Task: estimate the r2SCAN result for Pt6BBi2 in C2/m.
Answer: D(EF) with spin-orbit interaction 0.49 per eV per atom

Q: What does r2SCAN give for Ba2InGa3Sn4 in P-4m2?
A: The D(EF) with spin-orbit interaction is 0.32 per eV per atom.

Task: estimate the r2SCAN+rVV10 result for Cs3RbPu2Br9 in C2/m.
Answer: D(EF) with spin-orbit interaction 0.66 per eV per atom

Task: estimate the r2SCAN result for monoclinic CaIrZnIn in C2/m, No. 12.
Answer: D(EF) with spin-orbit interaction 0.51 per eV per atom

Task: estimate the r2SCAN result for hexagonal Ta2CP in P6_3/mmc, No. 194.
Answer: D(EF) with spin-orbit interaction 0.30 per eV per atom and atomisation energy per atom including spin-orbit effects 7.34 eV atom⁻¹

Task: estimate the r2SCAN result for hexagonal Hf3Ti in P6_3/mmc, No. 194.
Answer: D(EF) with spin-orbit interaction 0.72 per eV per atom and atomisation energy per atom including spin-orbit effects 5.65 eV atom⁻¹

Q: What does r2SCAN give for Ba2Pd4InSn in P-3m1?
A: The D(EF) with spin-orbit interaction is 0.46 per eV per atom.

Q: What does r2SCAN give for MgHfZr2 in R-3m?
A: The D(EF) with spin-orbit interaction is 1.05 per eV per atom and the atomisation energy per atom including spin-orbit effects is 4.67 eV atom⁻¹.

Q: What does r2SCAN give for tetragonal CuPtO4 in I4_1md, No. 109?
A: The D(EF) with spin-orbit interaction is 0.23 per eV per atom and the atomisation energy per atom including spin-orbit effects is 3.93 eV atom⁻¹.

Task: estimate the r2SCAN result for hexagonal La2Ni2SbAs in P-6m2, No. 187.
Answer: D(EF) with spin-orbit interaction 0.38 per eV per atom

Task: estimate the r2SCAN result for hexagonal CaAu2In in P6_3/mmc, No. 194.
Answer: D(EF) with spin-orbit interaction 0.38 per eV per atom

Q: What does r2SCAN give for tetragonal Ca4AgAu5 in P4/mmm, No. 123?
A: The D(EF) with spin-orbit interaction is 0.46 per eV per atom.

Task: estimate the r2SCAN result for MgNiSn4 in I4/mcm.
Answer: D(EF) with spin-orbit interaction 0.36 per eV per atom

Q: What does r2SCAN+rVV10 give for orthorhombic Sr2PtAs3 in Fmmm, No. 69?
A: The D(EF) with spin-orbit interaction is 0.32 per eV per atom.

Task: estimate the r2SCAN result for orthorhombic CaAg2Sn3 in Immm, No. 71.
Answer: D(EF) with spin-orbit interaction 0.38 per eV per atom

Task: estimate the r2SCAN result for tetragonal SrPtGaAl2 in I4mm, No. 107.
Answer: D(EF) with spin-orbit interaction 0.36 per eV per atom

Task: estimate the r2SCAN result for tetragonal Ti4WAl3 in P4/mmm, No. 123.
Answer: D(EF) with spin-orbit interaction 0.82 per eV per atom and atomisation energy per atom including spin-orbit effects 4.95 eV atom⁻¹

Task: estimate the r2SCAN result for Ta3Ir in Pm-3n.
Answer: D(EF) with spin-orbit interaction 0.29 per eV per atom and atomisation energy per atom including spin-orbit effects 7.80 eV atom⁻¹

Q: What does r2SCAN+rVV10 give for tetragonal SrCu2Sb2O4Se2 in I4/mmm, No. 139?
A: The D(EF) with spin-orbit interaction is 0.29 per eV per atom.

Q: What does r2SCAN give for half-Heusler MnAuSb?
A: The D(EF) with spin-orbit interaction is 0.34 per eV per atom.

Task: estimate the r2SCAN result for Ca2NiPt3Si4 in P-4m2.
Answer: D(EF) with spin-orbit interaction 0.44 per eV per atom and atomisation energy per atom including spin-orbit effects 5.20 eV atom⁻¹

Q: What does r2SCAN give for tetragonal Fe2PdPt in P4/mmm, No. 123?
A: The D(EF) with spin-orbit interaction is 0.63 per eV per atom.

Task: estimate the r2SCAN result for orthorhombic Ba6Sr2Ir in Immm, No. 71.
Answer: D(EF) with spin-orbit interaction 0.85 per eV per atom

Q: What does r2SCAN give for orthorhombic VIrPd2 in Amm2, No. 38?
A: The D(EF) with spin-orbit interaction is 0.74 per eV per atom.